{"compound": "trigonal Ga5AlSb6", "space_group": "P3m1", "method": "HSE06", "calculated band gap Eg [eV]": 0.78}